{"compound": "Pt2Pd2Sn", "space_group": "C2/m", "system": "(100) surface, 9.4 Å film", "method": "r2SCAN meta-GGA", "mean distance to the nearest neighbour [Å]": 2.713, "distance between the film's outermost nuclei [Å]": 8.427, "shortest distance between two atoms [Å]": 2.692}
{"compound": "Ag2V3S6Te", "space_group": "P-62m", "system": "Cu substituting for Ag, 1 in 6", "method": "HSE06 hybrid DFT", "density of states within about 0.4 eV of the Fermi level [states/eV per atom]": 0.329}